First-principles data

Q: What does EAM (force field) give for CoMo3 (Immm, No. 71) (uniaxially strained by +1% along [001], zero transverse strain)?
A: The lowest zone-center optical phonon frequency (negative if imaginary) is 135.5 1/cm.

Q: What does PET-OMAD-S (machine-learned potential) give for CsBe4As3 (P4/mmm, No. 123)?
A: The modulus of rigidity (Hill average) is 34.59 GPa, the E_Hill is 84.16 GPa, the elastic tensor component C11 is 119.8 GPa, the elastic tensor component C12 is 11.57 GPa, the elastic tensor component C13 is 28.06 GPa and the elastic tensor component C33 is 75.22 GPa.

Task: estimate the PET-OMat-S (machine-learned potential) result for ZrPd2Au (I4/mmm) (at 20 GPa).
Answer: lowest zone-center optical phonon frequency (negative if imaginary) 142.6 1/cm

Q: What does HISS give for Ir5Ru3 (P4/mmm, No. 123)?
A: The V/N is 13.5 Å3/atom.

Q: What does hybrid DFT (HSE06) give for LaAg2Al2 (I4/mmm, No. 139)?
A: The density of states within about 0.2 eV of the Fermi energy is 0.448 states/eV per atom.

Task: estimate the hybrid DFT (HSE06) result for ZrTa2Rh9 (P-3m1) (+1% uniaxial strain along [11-20]).
Answer: calculated band gap 0.00 eV

Q: What does DFT (PBEsol) give for Fe2Ni (Cmmm, No. 65)?
A: The lowest zone-center optical phonon frequency (negative if imaginary) is 163.6 1/cm.

Task: estimate the DFT (PBEsol) result for ordered Mg0.75Zn0.25O (C2/m, No. 12).
Answer: V/N 9.4 Å3/atom

Task: estimate the r2SCAN+rVV10 result for SrZn2P (I-4m2, No. 119) (at the lattice parameters of SrAu2P).
Answer: density of states within about 0.2 eV of the Fermi energy 0.350 states/eV per atom and ⟨v_F⟩ 5.778 10⁵ m/s

Q: What does DFT (PBEsol) give for KFeI4 (P-4)?
A: The E_form is -0.77 eV per atom.

Q: What does HISS+SOC give for ordered In0.75Ga0.25 (Pm-3m, No. 221)?
A: The calculated band gap is 0.00 eV.

Task: estimate the DFT (r2SCAN) result for TiW2Al2 (P4/mbm, No. 127).
Answer: 300 K lattice-scattering resistivity in the basal plane 63.30 μΩ cm, e-ph resistivity at 300 K (I ∥ c) 38.59 μΩ cm, λ 0.289 and electronic mean free path ℓ at 300 K 5.505 nm

Q: What does r2SCAN+rVV10 give for CsRbSn2O3 (R-3m, No. 166) (under 4.5 GPa)?
A: The V/N is 21.5 Å3/atom.

Q: What does AM05 give for LaGaF6 (R-3) (remark: doubtful)?
A: The direction-averaged hole mass m_h (harmonic mean) is 5.927 m_e.

Task: estimate the optB86b-vdW+U result for BeZn5Se6 (P3m1).
Answer: effective mass of electrons 0.13 m_e

Task: estimate the SevenNet-l3i5 (machine-learned potential) result for PdAu4Sn (C2/m, No. 12) (under biaxial strain of +1.5% in the (010) plane).
Answer: V/N 18.6 Å3/atom